Relaxed structures from a DFT study of these cases:
- solid Re(Me)4O; molecular crystal
- gaseous Re(Me)4O

They can include metastable forms, forms that only their symmetry keeps from distorting, and reference structures, such as a clean host or a free molecule. Many lattices were held, and may come from another functional.

The crystal (ReC4H12O, net moment 2 μB), relaxed in rev-vdW-DF2 with the lattice free:
{"group": "C2/c", "cell": {"a": 10.85, "b": 5.542, "c": 10.771, "beta": 90.31}, "sites": [["C", "8f", 0.0937, 0.2408, 0.9046], ["C", "8f", 0.1531, 0.2421, 0.6562], ["H", "8f", 0.0453, 0.2769, 0.9923], ["H", "8f", 0.0992, 0.0438, 0.8912], ["H", "8f", 0.1387, 0.0456, 0.6486], ["H", "8f", 0.1584, 0.318, 0.5617], ["H", "8f", 0.1881, 0.3137, 0.9099], ["H", "8f", 0.2404, 0.2767, 0.7058], ["O", "4e", 0, 0.2977, 0.25], ["Re", "4e", 0, 0.3917, 0.75]]}

A free molecule (4 C, 12 H, 1 O and 1 Re atoms, net moment 1 μB), relaxed in rev-vdW-DF2:
18
pbc="F F F"
H 0.959 1.61 -1.915
H 2.065 0.216 -1.693
H 1.76 1.343 -0.342
H 2.022 -1.7 -0.445
H 0.867 -2.432 0.716
H 1.709 -0.912 1.125
H -0.69 -0.209 2.121
H -1.171 -1.834 1.562
H -2.278 -0.441 1.34
H -0.638 2.045 0.654
H -2.234 1.475 0.093
H -1.08 2.207 -1.068
O -1.107 -1.172 -1.838
C 1.299 0.838 -1.207
C 1.246 -1.484 0.304
C -1.225 -0.76 1.33
C -1.172 1.562 -0.181
Re -0.333 -0.353 -0.554

A free molecule (4 C, 12 H, 1 O and 1 Re atoms, net moment 1 μB), relaxed in rev-vdW-DF2:
18
pbc="F F F"
H 1.248 2.072 1.129
H 2.273 1.421 -0.191
H 1.851 0.392 1.204
H 2.099 -0.376 -1.606
H 0.748 -1.421 -2.155
H 1.44 -1.637 -0.525
H -1.355 -1.86 -1.352
H -2.474 -1.025 -0.226
H -1.073 -1.926 0.411
H -0.949 1.817 1.738
H -0.662 0.104 2.14
H -2.206 0.588 1.383
O -0.806 1.589 -1.673
C 1.476 1.178 0.529
C 1.178 -0.89 -1.292
C -1.422 -1.286 -0.416
C -1.123 0.782 1.405
Re -0.243 0.478 -0.503
